{"formula": "OH-terminated amorphous HfO2 (6.7 OH nm⁻²)", "case": "(cyclopentadienyl)tris(dimethylamido)hafnium adsorbed on a full inhibitor layer of methanethiol (bound by MeSH + OH* → CH3S* + H2O; 3.3 per nm²), 1.19 nm² cell", "xc": "transition-state theory on ωB97M-V//r²SCAN+rVV10", "remark": "not checked against measurements; one patch of a glass that a learned potential made; with estimated vibrations", "activation energy for molecular desorption from the Arrhenius equation at 250 °C [eV]": 1.05, "log10 of the first-order rate constant for molecular desorption in s⁻¹ at 150 °C": 6.5, "log10 of the first-order rate constant for molecular desorption in s⁻¹ at 250 °C": 9.0, "log10 of the first-order rate constant for molecular desorption in s⁻¹ at 350 °C": 10.6}
{"formula": "OH-terminated amorphous SiO2 (4.1 OH nm⁻²)", "case": "TiCl4 adsorbed on a full inhibitor layer of acetic acid (bound by AcOH + OH* → C2H3O2* + H2O; 3.4 per nm²), 1.45 nm² cell", "xc": "transition-state theory on HSE06-D3(BJ)//r²SCAN+rVV10", "remark": "not checked against measurements; one patch of a glass that a learned potential made; the slab has a lower form; with estimated vibrations", "activation energy for molecular desorption from the Arrhenius equation at 250 °C [eV]": 0.86, "log10 of the first-order rate constant for molecular desorption in s⁻¹ at 150 °C": 7.4, "log10 of the first-order rate constant for molecular desorption in s⁻¹ at 250 °C": 9.4, "log10 of the first-order rate constant for molecular desorption in s⁻¹ at 350 °C": 10.7}
{"formula": "clean W(110)", "case": "MoOCl4 adsorbed on a full inhibitor layer of aniline (bound by aniline → C6H6N* + ½ H2; 2.0 per nm²), 1.48 nm² cell", "xc": "transition-state theory on optB88-vdW//r²SCAN+rVV10", "remark": "not checked against measurements; with estimated vibrations", "activation energy for molecular desorption from the Arrhenius equation at 400 °C [eV]": 5.01, "log10 of the first-order rate constant for molecular desorption in s⁻¹ at 250 °C": -30.3, "log10 of the first-order rate constant for molecular desorption in s⁻¹ at 400 °C": -19.5, "log10 of the first-order rate constant for molecular desorption in s⁻¹ at 550 °C": -12.7}
{"formula": "bare Ru(0001)", "case": "RuO4 adsorbed on a full inhibitor layer of iodoethane (bound by EtI → C2H4* + I* + ½ H2; 2.5 per nm²), less one molecule per cell,, 1.57 nm² cell", "xc": "transition-state theory on r²SCAN+rVV10", "remark": "not checked against measurements; with estimated vibrations", "activation energy for molecular desorption from the Arrhenius equation at 250 °C [eV]": 4.64, "log₁₀ of the Arrhenius prefactor for desorption of the intact molecule, in s⁻¹, at 250 °C": 17.7, "log10 of the first-order rate constant for molecular desorption in s⁻¹ at 150 °C": -37.5, "log10 of the first-order rate constant for molecular desorption in s⁻¹ at 250 °C": -26.9, "log10 of the first-order rate constant for molecular desorption in s⁻¹ at 350 °C": -19.8}
{"formula": "hydroxylated m-ZrO2(-111) with 4.5 × 10¹⁴ bridging OH/cm²", "case": "MoO2Cl2 adsorbed, 1.33 nm² cell", "xc": "transition-state theory on r²SCAN+rVV10", "remark": "not checked against measurements; includes a rearrangement of the surface", "activation energy for molecular desorption from the Arrhenius equation at 250 °C [eV]": 2.58, "log₁₀ of the Arrhenius prefactor for desorption of the intact molecule, in s⁻¹, at 250 °C": 18.0, "log10 of the first-order rate constant for molecular desorption in s⁻¹ at 150 °C": -12.7, "log10 of the first-order rate constant for molecular desorption in s⁻¹ at 250 °C": -6.8, "log10 of the first-order rate constant for molecular desorption in s⁻¹ at 350 °C": -2.9, "log10 of the first-order rate constant for molecular desorption in s⁻¹ at 450 °C": 0.0}
{"formula": "clean Cu(111)", "case": "H2O adsorbed on a full inhibitor layer of HCOOH (bound by HCOOH → CHO2* + ½ H2; 6.7 per nm²), 1.48 nm² cell", "xc": "transition-state theory on r²SCAN+rVV10", "remark": "this method missed its lab check on layers' densities and losses; includes a rearrangement of the surface", "activation energy for molecular desorption from the Arrhenius equation at 250 °C [eV]": 0.60, "log₁₀ of the Arrhenius prefactor for desorption of the intact molecule, in s⁻¹, at 250 °C": 17.1, "log10 of the first-order rate constant for molecular desorption in s⁻¹ at 150 °C": 10.0, "log10 of the first-order rate constant for molecular desorption in s⁻¹ at 250 °C": 11.4, "log10 of the first-order rate constant for molecular desorption in s⁻¹ at 350 °C": 12.3, "log10 of the first-order rate constant for molecular desorption in s⁻¹ at 450 °C": 12.9}
{"formula": "bare TiN(100)", "case": "(1-ethyl-1,4-cyclohexadiene)(ethylbenzene)ruthenium adsorbed on a full inhibitor layer of trimethoxy(propyl)silane (bound by Si(nPr)(OMe)3 → SiC5H13O2* + CH3O*; 1.7 per nm²), less one molecule per cell,, 1.78 nm² cell", "xc": "transition-state theory on rev-vdW-DF2//r²SCAN+rVV10", "remark": "not checked against measurements; with estimated vibrations", "activation energy for molecular desorption from the Arrhenius equation at 250 °C [eV]": 0.83, "log10 of the first-order rate constant for molecular desorption in s⁻¹ at 150 °C": 9.2, "log10 of the first-order rate constant for molecular desorption in s⁻¹ at 250 °C": 11.1, "log10 of the first-order rate constant for molecular desorption in s⁻¹ at 350 °C": 12.4}
{"formula": "OH-terminated amorphous Al2O3 (7.2 OH nm⁻²)", "case": "(tert-butyl)(dimethylamino)dimethylsilane adsorbed, 1.11 nm² cell", "xc": "transition-state theory on optB88-vdW//r²SCAN+rVV10", "remark": "not checked against measurements; one patch of a glass that a learned potential made; the slab has a lower form", "activation energy for molecular desorption from the Arrhenius equation at 250 °C [eV]": 1.15, "log10 of the first-order rate constant for molecular desorption in s⁻¹ at 150 °C": 5.3, "log10 of the first-order rate constant for molecular desorption in s⁻¹ at 250 °C": 8.0, "log10 of the first-order rate constant for molecular desorption in s⁻¹ at 350 °C": 9.7, "log10 of the first-order rate constant for molecular desorption in s⁻¹ at 450 °C": 11.0}
{"formula": "NH2/NH3-terminated AlN(0001) (75%/25% of top-layer Al sites) after N-H* + MoOCl4 → N-MoOCl3* + HCl", "case": "H2 adsorbed, 1.00 nm² cell", "xc": "transition-state theory on optB88-vdW//r²SCAN+rVV10", "remark": "not checked against measurements; the polar slab has an unscreened field; the precursor's own reaction is doubtful; the reference surface relaxed to a lower form", "activation energy for molecular desorption from the Arrhenius equation at 250 °C [eV]": 0.00, "log10 of the first-order rate constant for molecular desorption in s⁻¹ at 150 °C": 12.4, "log10 of the first-order rate constant for molecular desorption in s⁻¹ at 250 °C": 12.5, "log10 of the first-order rate constant for molecular desorption in s⁻¹ at 350 °C": 12.5, "log10 of the first-order rate constant for molecular desorption in s⁻¹ at 450 °C": 12.4}
{"formula": "β-Si3N4(0001) with 6.0 Si-H and 6.0 NH per nm²", "case": "HfCl4 adsorbed, 1.50 nm² cell", "xc": "transition-state theory on rev-vdW-DF2//r²SCAN+rVV10", "remark": "not checked against measurements", "activation energy for molecular desorption from the Arrhenius equation at 250 °C [eV]": 0.46, "log10 of the first-order rate constant for molecular desorption in s⁻¹ at 150 °C": 10.8, "log10 of the first-order rate constant for molecular desorption in s⁻¹ at 250 °C": 11.9, "log10 of the first-order rate constant for molecular desorption in s⁻¹ at 350 °C": 12.6, "log10 of the first-order rate constant for molecular desorption in s⁻¹ at 450 °C": 13.1}
{"formula": "amorphous TiO2 with 4.1 OH per nm²", "case": "acetic acid adsorbed, 1.46 nm² cell", "xc": "transition-state theory on r²SCAN+rVV10", "remark": "not checked against measurements; one patch of a glass that a learned potential made", "activation energy for molecular desorption from the Arrhenius equation at 250 °C [eV]": 1.25, "log₁₀ of the Arrhenius prefactor for desorption of the intact molecule, in s⁻¹, at 250 °C": 18.1, "log10 of the first-order rate constant for molecular desorption in s⁻¹ at 150 °C": 3.1, "log10 of the first-order rate constant for molecular desorption in s⁻¹ at 250 °C": 6.0, "log10 of the first-order rate constant for molecular desorption in s⁻¹ at 350 °C": 7.9, "log10 of the first-order rate constant for molecular desorption in s⁻¹ at 450 °C": 9.3}
{"formula": "OH-terminated amorphous Ta2O5 (4.7 OH nm⁻²)", "case": "tricarbonyl(trimethylenemethane)ruthenium adsorbed on a full inhibitor layer of aniline (bound by aniline + OH* → C6H6N* + H2O; 3.9 per nm²), less one molecule per cell,, 1.27 nm² cell", "xc": "transition-state theory on optB88-vdW//r²SCAN+rVV10", "remark": "not checked against measurements; one patch of a glass that a learned potential made; the slab has a lower form; with estimated vibrations", "activation energy for molecular desorption from the Arrhenius equation at 250 °C [eV]": 0.66, "log10 of the first-order rate constant for molecular desorption in s⁻¹ at 150 °C": 9.7, "log10 of the first-order rate constant for molecular desorption in s⁻¹ at 250 °C": 11.2, "log10 of the first-order rate constant for molecular desorption in s⁻¹ at 350 °C": 12.2}
{"formula": "bare Mo(110)", "case": "MoO2Cl2 adsorbed on a full inhibitor layer of (dimethylamino)trimethylsilane (bound by SiMe3(NMe2) → SiC5H14N* + ½ H2; 2.0 per nm²), less one molecule per cell,, 1.54 nm² cell", "xc": "transition-state theory on rev-vdW-DF2//r²SCAN+rVV10", "remark": "not checked against measurements; with estimated vibrations", "activation energy for molecular desorption from the Arrhenius equation at 400 °C [eV]": 4.93, "log10 of the first-order rate constant for molecular desorption in s⁻¹ at 250 °C": -29.3, "log10 of the first-order rate constant for molecular desorption in s⁻¹ at 400 °C": -18.7, "log10 of the first-order rate constant for molecular desorption in s⁻¹ at 550 °C": -12.0}
{"formula": "disordered RuO2 layer on Ru(0001), with 3.8 OH per nm² (a model of ruthenium's native oxide)", "case": "RuO4 adsorbed, 1.57 nm² cell", "xc": "transition-state theory on r²SCAN+rVV10", "remark": "not checked against measurements; a structure isn't fully relaxed; includes a rearrangement of the surface; its electronic state is in doubt; one patch of a glass that a learned potential made", "activation energy for molecular desorption from the Arrhenius equation at 250 °C [eV]": 2.42, "log₁₀ of the Arrhenius prefactor for desorption of the intact molecule, in s⁻¹, at 250 °C": 18.0, "log10 of the first-order rate constant for molecular desorption in s⁻¹ at 150 °C": -10.8, "log10 of the first-order rate constant for molecular desorption in s⁻¹ at 250 °C": -5.3, "log10 of the first-order rate constant for molecular desorption in s⁻¹ at 350 °C": -1.6, "log10 of the first-order rate constant for molecular desorption in s⁻¹ at 450 °C": 1.1}